According to PBEsol+U+V (U and V by linear response), InCrF4 (P4/mmm) (element: Cr) has a DFT+U+V bandgap E_g (PBEsol functional) of 3.02 eV.